First-principles data

2-atom gold nucleus on the surface of monolayer MoTe2, most favorable stacked or standing-up configuration; r2SCAN+rVV10; minimum Au–Au distance within the cluster 2.49 Å; nearest-neighbour distance to surface Te 2.53 Å; sum of the Bader charges of the cluster atoms -0.34 e; sum of the Hirshfeld spin moments of the cluster atoms 0.0 Bohr magnetons; binding energy of the cluster to the surface, relative to the free cluster in the same frozen geometry (positive if bound) 1.63 eV